Compound, Case, Method, Remark, Energy to desorb the etch product [eV]
"fluorinated α-Al2O3(0001), with 10.2 F per nm²", "reaction Al(en)* + 3 F* → Al vacancy + AlF3(en)(g) (en = ethylenediamine) at a top Al atom (originally bonded to 3 F and 3 O), in a rebuilt form of the surface, 1.37 nm² cell", r2SCAN+rVV10, "not checked against measurements; a state may be metastable; the surface has many rebuilt forms, and lower ones may exist", 6.00
6-coordinate surface site on α-AlF3(01-12), "reaction Al(NH3)2* + 3 F* → Al vacancy + AlF3(NH3)2(g) at a top Al atom (originally bonded to 6 F), 1.92 nm² supercell", r2SCAN+rVV10, not checked against measurements; a state may be metastable, 4.84
(100) surface of HfF4 with one extra HfF4 unit, "reaction Hf(Me2amd)2* + 2 F* → HfF2(Me2amd)2(g) (Me2amd = N,N'-dimethylacetamidinate) at the added Hf atom (originally bonded to 6 F), 1.52 nm² supercell", r2SCAN+rVV10, not checked against measurements, 3.37
(100) surface of β-ZrF4, "reaction Zr(OiPr)* + 3 F* → Zr vacancy + ZrF3(OiPr)(g) at a top Zr atom (originally bonded to 6 F), 1.54 nm² supercell", ωB97M-V//r2SCAN+rVV10, not checked against measurements, 4.02
surface-fluorinated monoclinic ZrO2(-111) (F coverage: 18.0 atoms/nm²), "reaction Zr(N2H4)2* + 4 F* → Zr vacancy + ZrF4(N2H4)2(g) at a top Zr atom (originally bonded to 6 F; already out on the surface, 6.4 Å from its lattice site), with surface reconstruction, 1.33 nm² surface cell", HSE06-D3(BJ)//r2SCAN+rVV10, "not checked against measurements; includes a rearrangement of the surface; the surface has many rebuilt forms, and lower ones may exist; the surface is metastable, as it has a lower form", 3.63
GaF3(01-12) surface at a six-coordinate site, "reaction Ga(Me2amd)* + 2 F* → Ga vacancy + GaF2(Me2amd)(g) (Me2amd = N,N'-dimethylacetamidinate) at a top Ga atom (originally bonded to 6 F), 2.01 nm² supercell", RPBE//r2SCAN+rVV10, not checked against measurements, 1.84
(10-14) surface of CoCl2 with one extra CoCl2 unit, "reaction Co(NMe3)* + 2 Cl* → CoCl2(NMe3)(g) at the added Co atom (originally bonded to 4 Cl), 1.49 nm² supercell", rev-vdW-DF2//r2SCAN+rVV10, not checked against measurements, 1.85
alpha-PdCl2(110), "reaction PdH* + Cl* → Pd vacancy + PdHCl(g) at a top Pd atom (originally bonded to 4 Cl), 1.55 nm² supercell", rev-vdW-DF2//r2SCAN+rVV10, not checked against measurements, 3.94
surface-fluorinated rutile-type SnO2(110) with an areal F density of 9.3 nm⁻², "reaction Sn(TMEDA)* + 4 F* → Sn vacancy + SnF4(TMEDA)(g) (TMEDA = tetramethylethylenediamine) at a top Sn atom (originally bonded to 5 O and 1 F), 1.29 nm² supercell", RPBE//r2SCAN+rVV10, not checked against measurements; a state may be metastable; its electronic state is in doubt; sensitive to the slab's thickness, -0.38
non-crystalline HfOF2, "reaction Hf(C2H5)2* + 2 F* → Hf vacancy + HfF2(C2H5)2(g) at a top Hf atom (originally bonded to 6 F), 1.39 nm² supercell", RPBE//r2SCAN+rVV10, not checked against measurements; one site of one small amorphous model, -0.16
SrF2(111) slab, "reaction Sr(NH2)2* → Sr vacancy + Sr(NH2)2(g) at a top Sr atom (originally bonded to 7 F), 1.29 nm² supercell", rev-vdW-DF2//r2SCAN+rVV10, not checked against measurements, 5.58
MnCl2(10-14) slab, "reaction Mn(CF3COO)* + Cl* → Mn vacancy + MnCl(CF3COO)(g) at a top Mn atom (originally bonded to 5 Cl), 1.58 nm² supercell", r2SCAN+rVV10, not checked against measurements, 2.95
clean (100) surface of MgO, "reaction MgCl2(en)* + 2 H* (on O) → Mg vacancy holding 2 H + MgCl2(en)(g) (en = ethylenediamine) at a top Mg atom (originally bonded to 5 O), 1.41 nm² supercell", RPBE//r2SCAN+rVV10, not checked against measurements; a state may be metastable, 0.82
BaF2(111) slab, "reaction Ba(py)* + 2 F* → Ba vacancy + BaF2(py)(g) (py = pyridine) at a top Ba atom (originally bonded to 7 F), 1.48 nm² supercell", HSE06-D3(BJ)//r2SCAN+rVV10, not checked against measurements, 5.75
(110) surface of ZnF2 with one extra ZnF2 unit, "reaction Zn(Me2amd)2* → Zn(Me2amd)2(g) (Me2amd = N,N'-dimethylacetamidinate) at the added Zn atom (originally bonded to 5 F), 1.65 nm² supercell", r2SCAN+rVV10, not checked against measurements, 3.38
ScF3(100) at its fivefold site, "reaction Sc(PEt3)2* + 3 F* → Sc vacancy + ScF3(PEt3)2(g) at a top Sc atom (originally bonded to 5 F), 1.62 nm² cell", HSE06-D3(BJ)//r2SCAN+rVV10, not checked against measurements; a state may be metastable; includes a rearrangement of the surface; the vacancy's form may be peculiar to r2SCAN+rVV10, 4.53